First-principles data

Compound; Method; Remark; Excess volume per area, ΔV/A [angstrom]
WC bicrystal containing the (11-25) twin boundary; DFT-r2SCAN; not checked against measurements; 0.23